Calculated properties

[HSE06 + spin-orbit coupling] orthorhombic strontium orthosilicate (Sr₂SiO₄) in Fddd, orthorhombic, holes: Seebeck coefficient S at T = 600 K and doping concentration 1e+18 cm⁻³ = 768 μV K⁻¹, Seebeck coefficient S at T = 600 K and doping concentration 1e+19 cm⁻³ = 570 μV K⁻¹, Seebeck coefficient S at T = 600 K and doping concentration 1e+20 cm⁻³ = 372 μV K⁻¹, Seebeck coefficient S at T = 600 K and doping concentration 1e+21 cm⁻³ = 176 μV K⁻¹